Simulation summary

formula & symmetry & case & method & direction-averaged surface stress (tensile positive) [N/m] \\
\hline
(101)-oriented SnPt4Ni3 surface & I4/mmm & half a plane of Ni termination above Pt & r²SCAN & 1.6 \\
(11-1)-oriented Al2Ba3S6 surface & C2/c & BaS termination above S & r2SCAN+rVV10 & 0.2 \\
(001)-oriented C4H7N8NaO3 surface & P-1 & O termination above NaH & r2SCAN+rVV10 & 0.1 \\
(011)-oriented BaRbPS4 surface & Pnma & Rb termination above S & r2SCAN+rVV10 & 0.1 \\
TiSe3 & P21/m & (100) surface, ending in Se over Se and Ti & r2SCAN+rVV10 & -0.1 \\
(101)-oriented orthorhombic dicalcium silicide surface & Pnma & CaSi termination above Ca & r²SCAN & 0.0 \\
(100)-oriented Sn2MgAgTe4 surface & P2/m & half a plane of Sn termination above 2 Te & r2SCAN+rVV10 & 0.4 \\
(20-1)-oriented V3Te4 surface & C2/m & Te termination above VTe & r²SCAN & 0.9 \\
(001)-oriented Zn2CuIr surface & P4/mmm & half a plane of Zn termination above IrCu & r²SCAN & 1.0 \\
(001)-oriented Y3Se4 surface & C2/m & Se termination above Y & r2SCAN+rVV10 & 0.1 \\
WAl12 & Im-3 & (100) surface, ending in 4 Al over WAl4 & r²SCAN & 0.9 \\
(101)-oriented Co2ZrSi2 surface & I4/mmm & half a plane of Zr termination above Co & r²SCAN & 0.4 \\